Calculated properties

With r2SCAN+D3(BJ), we obtain for a neutral Sc vacancy defect (8-fold site) in Sc<sub>4</sub>BiAs<sub>2</sub> (P2<sub>1</sub>/m) (28-atom cell, chemical potentials of the pure elements) a formation energy of 2.38 eV.

With PBEsol, we obtain for a neutral Y vacancy defect (14-fold site) in Y<sub>4</sub>AuAl<sub>3</sub> (P4/mmm) (32-atom cell, chemical potentials of the pure elements) a formation energy of 1.61 eV.